Within DFT-r2SCAN, Ga2GeTe in Aem2 is found to have an E_f of -0.22 eV atom⁻¹.

CaCrS2 in P4/nmm was studied in DFT-PBEsol, where its E_f equals -1.12 eV atom⁻¹.

Within MS0, AgCuSe3 in C2 (remark: doubtful: it includes the strain energy of another functional's geometry) is found to have an E_f of 0.05 eV atom⁻¹.

Within rev-vdW-DF2, RbScTe2 in P63/mmc (remark: doubtful: it includes the strain energy of another functional's geometry) is found to have an E_f of -1.31 eV atom⁻¹.

Within LAK, AuHgSc in Cmcm (remark: doubtful: it includes the strain energy of another functional's geometry) is found to have an E_f of -0.32 eV atom⁻¹.

AgAlMgSe3 in Cc was studied in BEEF-vdW (remark: doubtful: it includes the strain energy of another functional's geometry), where its E_f equals -0.82 eV atom⁻¹.

Al4Ga2N3P3 in Cm was studied in AM05 (remark: doubtful: it includes the strain energy of another functional's geometry), where its E_f equals -0.63 eV atom⁻¹.

CdCl6Si in R-3 was studied in DFT-PBEsol, where its E_f equals -1.04 eV atom⁻¹.

Within DFT (LDA), BaSrSTe in R3m is found to have an E_f of -2.12 eV atom⁻¹.

Within DFT-PBEsol, C2Cr3N4Ta3 in P3m1 is found to have an E_f of -0.59 eV atom⁻¹.

In experiments on NbS2 (phase not stated), the formation enthalpy is -356 kJ/mol (298.15 K). Within vdW-DF-cx, NbS2 in R3m (remark: doubtful: it includes the strain energy of another functional's geometry) is found to have an E_f of -1.32 eV atom⁻¹.

Within DFT-r2SCAN, BaPd4Y in F-43m is found to have an E_f of -0.64 eV atom⁻¹.

NbPtS6Sn in P3m1 was studied in r2SCAN+rVV10, where its E_f equals -0.76 eV atom⁻¹.

BaCr4InO7 in F-43m was studied in DFT-PBEsol, where its E_f equals -1.63 eV atom⁻¹.

Zn4AlGaO7 in P63/mmc was studied in DFT-r2SCAN, where its E_f equals -2.00 eV atom⁻¹.

Within BEEF-vdW, Ag2BiIn4S4Sb in C222 is found to have an E_f of -0.25 eV atom⁻¹.

Al3InPSb3 in R3m was studied in OFR2, where its E_f equals -0.25 eV atom⁻¹.

Within DFT-PBEsol, CoGa5Lu in P4/mmm is found to have an E_f of -0.49 eV atom⁻¹.

Ba7S2Y3 in Cmmm was studied in DFT-PBEsol, where its E_f equals -0.41 eV atom⁻¹.

Ba2CoFeO6 in Fm-3m was studied in DFT (LDA) (remark: doubtful: it includes the strain energy of another functional's geometry), where its E_f equals -2.28 eV atom⁻¹.

O6Ru2V in P42/mnm was studied in DFT-HSE06, where its E_f equals -1.42 eV atom⁻¹.

Co2FeNi2Pt5 in P2/m was studied in DFT-HSE06, where its E_f equals -0.48 eV atom⁻¹.

Ag4Br8CdHg in Amm2 was studied in DFT-PBEsol, where its E_f equals -0.54 eV atom⁻¹.

Within WC, Al2Co4TaW in P4/mmm (remark: doubtful: it includes the strain energy of another functional's geometry) is found to have an E_f of -0.34 eV atom⁻¹.